- LuH2Se2Cl (P21/m, #11): mBJ (remark: doubtful) hole mass (harmonic mean over directions) 0.822 m_e
- Co2SbAsSe2 (P21): r²SCAN+rVV10 (remark: doubtful) hole mass (harmonic mean over directions) 0.438 m_e
- K3F2Cl (P-3m1): WC hole mass (harmonic mean over directions) 2.121 m_e, shear modulus (Hill average) 15.19 GPa, Young's modulus (Hill average) 38.39 GPa, elastic constant C11 44.86 GPa, elastic constant C12 16.22 GPa
- YAuSe2 (R-3m, #166): DFT-r2SCAN hole mass (harmonic mean over directions) 0.427 m_e
- YInS3 (Cmc21, #36): r²SCAN+D3(BJ)-ATM+SOC hole mass (harmonic mean over directions) 0.660 m_e
- MgScInS4 (Imma, #74): DFT-PBEsol hole mass (harmonic mean over directions) 0.411 m_e, shear modulus (Hill average) 26.83 GPa, Young's modulus (Hill average) 71.88 GPa, Poisson's ratio (Hill average) 0.340, longitudinal speed of sound in a polycrystal 5.656 km/s
- Ga2ZnGeO6 (R3): DFT-r2SCAN hole mass (harmonic mean over directions) 2.026 m_e
- Ga2GeSe (I-42d, #122): r²SCAN+D3(BJ) (remark: doubtful) hole mass (harmonic mean over directions) 0.141 m_e
- InAl5N4As2 (R3, #146): DFT-PBEsol hole mass (harmonic mean over directions) 0.575 m_e, shear modulus (Hill average) 42.60 GPa, Young's modulus (Hill average) 112.3 GPa, elastic constant C11 197.7 GPa, elastic constant C12 82.08 GPa
- BaAu2SiSe2Te2 (C2): DFT (LDA) (remark: doubtful: it relaxed to a cell whose proportions differ from the given one's by over 8%) hole mass (harmonic mean over directions) 0.414 m_e
- aluminium monoxycarbide (P-4m2, #115): TASK hole mass (harmonic mean over directions) 0.705 m_e
- Rb2Na2STe (P4mm, #99): DFT-r2SCAN (remark: doubtful) hole mass (harmonic mean over directions) 1.185 m_e
- AgPS3 (Immm, #71): DFT-r2SCAN (remark: doubtful) hole mass (harmonic mean over directions) 1.189 m_e
- Hg3AsClI2 (Pm, #6): SCAN+rVV10 hole mass (harmonic mean over directions) 0.096 m_e
- Ga5AlP4As2 (P3m1, #156): TASK hole mass (harmonic mean over directions) 0.248 m_e
- SnCd4Se5 (I-4): DFT (LDA) (remark: doubtful) hole mass (harmonic mean over directions) 4.868 m_e
- HgZn3Te2S2 (Cm, #8): rMS-RPBEl (remark: doubtful) hole mass (harmonic mean over directions) 0.467 m_e
- Ra2SrBr6 (P-62m, #189): LAK hole mass (harmonic mean over directions) 0.989 m_e
- CdPbTeO6 (P312, #149): BEEF-vdW hole mass (harmonic mean over directions) 5.270 m_e, shear modulus (Hill average) 34.28 GPa, Young's modulus (Hill average) 91.25 GPa, elastic constant C11 190.2 GPa, elastic constant C12 104.8 GPa
- PbB2O3F2 (P31m, #157): rVV10 (remark: doubtful) hole mass (harmonic mean over directions) 1.945 m_e
- RbNaMg2P2 (P4mm, #99): DFT-PBEsol hole mass (harmonic mean over directions) 0.700 m_e, shear modulus (Hill average) 15.95 GPa, Young's modulus (Hill average) 39.46 GPa, elastic constant C11 78.15 GPa, elastic constant C12 6.82 GPa
- Mg3HgS4 (Cmmm, #65): DFT-r2SCAN (remark: doubtful) hole mass (harmonic mean over directions) 0.487 m_e
- Cd4SnSiO8 (F-43m): DFT-PBEsol (remark: doubtful) hole mass (harmonic mean over directions) 1.275 m_e
- RbLiZnSe2 (I-4m2): DFT-r2SCAN (remark: doubtful) hole mass (harmonic mean over directions) 0.677 m_e